Computed values

NiYSrGe₃ in Cmmm
functional: DFT-r2SCAN
mass per unit volume: 5.87 g/cm^3
cohesive energy per atom: 4.41 eV atom⁻¹
total DOS at the Fermi energy: 0.349 per eV per atom

LiNbO3-type MgTiO3 in R3c
functional: DFT-r2SCAN
mass per unit volume: 3.92 g/cm^3
energy relative to competing phases: 21 meV/atom
cohesive energy per atom: 6.20 eV atom⁻¹
measured: MgTiO3 (hexagonal, R-3): density 3.85 g/cm³ (298 K)